At the r2SCAN level, VRb3Se4 in I-43m shows a volume of 35.1 Å³ per atom.
At the r2SCAN level, Al8C3N4 in Cm shows a K_0 of 186 GPa.
According to r2SCAN, Ga2Pt3GeSi3(010) surface in Pcca has a γ_surf of 0.95 J m⁻².
At the r2SCAN level, Rh2Ni3Ca in P6/mmm shows a formation energy of -0.09 eV/atom.
At the r2SCAN level, AlBeTi2(102) surface in P4/mmm shows a work function Φ of 4.23 eV.
According to r2SCAN+U, at the ground state's structure, tetragonal YOF in P4/nmm has an estimated energy separation from the Ce³⁺ 5d state to the conduction band minimum of 0.92 eV.
According to r2SCAN, Mo2Ta5C8 in I4/mmm has a formation energy of -0.21 eV/atom.
According to r2SCAN, Ga3InPd4(10-11) surface in R3 (slab: large) has a C adsorption energy (r2SCAN) of 3.90 eV, an energy of adsorption of CH3 (r²SCAN meta-GGA) of 0.79 eV and a r²SCAN adsorption energy difference ΔE_C − ΔE_CH3 of 3.11 eV.
At the r2SCAN+rVV10 level, CdHgK4Te2 in R-3m shows a volume of 34.8 Å³ per atom.
According to r2SCAN, ScAl2Ge in I4/mmm has a volume of 17.3 Å³ per atom.
At the r2SCAN level, Ag2MgSn3Se4S4 in C2/m shows a K_0 of 59 GPa.
At the r2SCAN level, Zr4SrN5 in C2/m shows a K_0 of 204 GPa.
According to HSE06, Sn2Lu2O7 in Fd-3m has a net spin moment of 0.00 μB/atom.
Experimentally, Er2O2S (P-3m1) has a density of 8.16 g/cm³ (X-ray). According to r2SCAN, Er2O2S in P-3m1 has a ρ of 8.39 g/cm^3.
According to r2SCAN, W3PbRb2O12 in R32 has a ρ of 6.52 g/cm^3, an energy above the lowest-energy combination of other phases of 20 meV/atom and a cohesive energy per atom of 5.60 eV/atom.
At the LDA level, BaAl2As2 in P21/c shows a volume of 24.4 Å³ per atom.
According to r2SCAN, Sc3AsTe in P4/nmm (remark: the magnetic order is undecided) has a largest atomic magnetic moment of 0.26 Bohr magnetons, a J_s of 0.03 T, a modulus of the electron spin polarization P(E_F) of 8 % and a magnetic energy difference ΔE = E_other − E_FM (lowest-energy other order) of 0.0 meV per magnetic atom.
According to r2SCAN+rVV10, GaIn5Pt3Cs in R-3m has a volume of 25.9 Å³ per atom.
According to HSE06, SrC2 in P3121 has a computed bandgap of 3.92 eV.
According to r2SCAN, PtRhO2 in R-3m has a net spin moment of 0.00 μB/atom.
According to r2SCAN+rVV10, MnZnTe2(01-15) surface in R3m (remark: may be polar) has a γ_surf of 0.56 J m⁻².
At the r2SCAN+rVV10 level, the (110) surface of Nb6I13F in C2221 shows a γ_surf of 0.21 J m⁻².
At the r2SCAN level, Ba2GeSe3 in P31 shows a ρ of 4.73 g/cm^3, an energy above the lowest-energy combination of other phases of 126 meV/atom and a cohesive energy per atom of 4.19 eV/atom.
At the r2SCAN level, Ca2Rb3SbO6(131) surface in C2/m shows a γ_surf of 0.49 J m⁻².